Computed values

crystal; case; functional; remark; shortest bond from adsorbate Cl to surface Ti [Å]; largest change in Hf-Cl bond length on adsorption [Å]; largest change in Hf-C bond length on adsorption [Å]; largest change in C-C bond length on adsorption [Å]
HfCp2Cl2 adsorbed on TiN(111), with a full layer of O in the places of the next N; adsorbed as the whole molecule, 1.08 per square nanometre; r2SCAN+rVV10; "an idealized termination; a bond of the surface opens"; 2.38; 0.183; -0.039; 0.014